Calculated properties

orthorhombic disilicon dinitride oxide (110) (Cmc21), 18.9 Å thick
functional: PBE+D2
remark: doubtful: it includes the strain energy of another functional's geometry
surface energy σ: 1.96 J m⁻²

Ga2SeS, neutral Ga vacancy (next to 1 Ga, 2 S and 1 Se) in a sheet, 36-atom cell
functional: GGA-PBE
total magnetization of the cell: 1 μ_B
largest atomic spin magnetic moment: 0.133 μ_B